First-principles data

* orthorhombic ordered Si0.5Ge0.5 (100) [Iba2, #45], 6.8 Å slab, dangling bonds saturated with H: SevenNet-l3i5 (machine-learned potential) E_surf with the bulk solid and H2 molecules as reference states 0.215 J m-2
* 2H-SiC [P63mc], (11-20) surface, 6.2 Å film, hydrogen-capped: DFT (r2SCAN) E_surf with the bulk solid and H2 molecules as reference states 0.015 J m-2
* R8 Ge (10-10), 6.4 Å slab, dangling bonds saturated with H: RPBE (remark: doubtful: it includes the strain energy of another functional's geometry) E_surf with the bulk solid and H2 molecules as reference states 0.239 J m-2